DFT results

Q: What does LDA give for MgZnO₂ in Pmc2₁ (remark: doubtful: it includes the strain energy of another functional's geometry)?
A: The enthalpy of formation is -2.29 eV atom⁻¹.